DFT results

compound & space group & system & functional & result \\
\hline
In$_3$Tl & P4/mmm & - & r2SCAN & crystal density 8.32 g cm⁻³; energy relative to competing phases 25 meV atom⁻¹; crystal binding energy relative to isolated atoms 2.31 eV atom⁻¹; density of states at the Fermi level 0.45 per eV per atom \\
BiRhCa (100) surface & Pnma & - & r²SCAN+rVV10 & surface energy σ 0.99 J/m^2 \\
Mg3Ag4 & I4/mmm & (107) surface & r2SCAN & surface energy σ 0.95 J/m^2 \\
CuCsSe$_2$ (021) surface & Pmmm & - & r2SCAN & electron work function 3.16 eV \\
NbSiO$_4$ & Pmmn & - & HSE06 & calculated VBM–CBM gap 1.95 eV \\
1T-RhTe$_2$ & P$\bar{3}$m1 & gap: HSE06, wavelength: 276, period: 111, width: 33, height: 167 & Meep, on r²SCAN+D4 & 276 nm extinction ratio as a wire-grid polarizer 26.3 dB; transmittance of the wire-grid polariser at a wavelength of 276 nm 47 % \\
ZnCN$_2$ & I$\bar{4}$2d & - & G₀W₀@r²SCAN (with r²SCAN's spin-orbit coupling added) & calculated spin-orbit-corrected G0W0 minimum direct gap 6.04 eV; smallest vertical gap minus band gap by single-shot GW including spin-orbit effects 0.41 eV \\
La$_4$Te$_7$ & P$\bar{4}$2m & - & r²SCAN+rVV10 & total magnetic moment per atom 0.00 Bohr magnetons per atom \\